| compound | space group | system | method | remark | result | observed |
|---|---|---|---|---|---|---|
| Y$_{2}$CoNiB$_{2}$N$_{2}$ | P$\bar{4}$m2, no. 115 | neutral Y vacancy, 32-atom supercell | r²SCAN+rVV10 | - | mean density of states in a window of roughly ±0.4 eV centred on E$_{F}$ 0.208 states/eV per atom | - |
| thortveitite (scandium pyrosilicate) | - | vanadium-on-Sc substitution, 1 out of 8 | GGA-PBEsol | - | net spin magnetization integrated over the cell 2 μB; maximum local spin moment 1.628 μB | - |
| Ca2Pt6Si3 | P31m | As substituting for Si, 1 in 9 | r²SCAN+D3(BJ)-ATM | - | mean density of states in a window of roughly ±0.4 eV centred on E$_{F}$ 0.368 states/eV per atom | - |
| FePdNi | I4mm | - | PBEsol+DMFT | - | largest long-lived d-shell local moment in the paramagnetic state 2.575 μB; largest instantaneous d-shell magnetic moment 2.792 μB | - |
| lead orthogermanate (Pb$_{2}$GeO$_{4}$) | Pmc2$_{1}$, no. 26 | - | MACE-MPA-0 (machine-learned potential) | doubtful: it relaxed to a cell whose proportions differ from the given one's by over 8% | volume 18.5 Å³/atom | - |
| δ-gallium monoselenide | P6$_{3}$mc, no. 186 | nanosheet, 1L | rev-vdW-DF2 | - | electron affinity (EA) 4.12 eV | GaSe (phase not stated): electron affinity = 3.35 eV |
| Fe$_{5}$Co$_{7}$Pt$_{2}$ | C2/m, no. 12 | neutral Co-on-Fe antisite defect (next to 8 Co), 28 atoms per supercell, pure elements as reference | MS1 | doubtful: it includes the strain energy of another functional's geometry | ΔE$_{f}$ 0.28 eV | - |
| (110)-oriented Sc$_{2}$NiIn$_{2}$Sn$_{4}$ surface | Cmmm, no. 65 | film thickness 12.4 Å | r²SCAN | - | electron work function 4.09 eV | - |
| YCu$_{2}$Ga$_{2}$ | I4/mmm, no. 139 | neutral Y vacancy, 25-atom supercell | HSE | - | mean density of states in a window of roughly ±0.4 eV centred on E$_{F}$ 0.396 states/eV per atom | - |
| Co$_{3}$PdNi$_{2}$ | P3m1, no. 156 | - | r²SCAN | - | mean density of states in a window of roughly ±0.2 eV centred on E$_{F}$ 0.918 states/eV per atom; spin polarization near E$_{F}$ -67.44 %; maximum local spin moment 2.057 μB | - |
| CuInBrI$_{3}$ | P1, no. 1 | Al-on-In substitution, 1 out of 5 | vdW-DF3-opt1 | doubtful: it includes the strain energy of another functional's geometry | substitution energy E$_{sub}$ -0.91 eV | - |
| Pd$_{6}$NiAu$_{2}$Sn$_{6}$ | P3m1, no. 156 | In-on-Sn substitution (site 4 of 6), 1 out of 18 | TM | - | mean density of states in a window of roughly ±0.4 eV centred on E$_{F}$ 0.416 states/eV per atom | - |